First-principles data

Compound; System; Theory; Remark; Specific surface energy [J/m²]
fluorite-type NiSi2; (110)-oriented surface, 5.8 Å film; DFT (r2SCAN); doubtful: it includes the strain energy of another functional's geometry; 1.5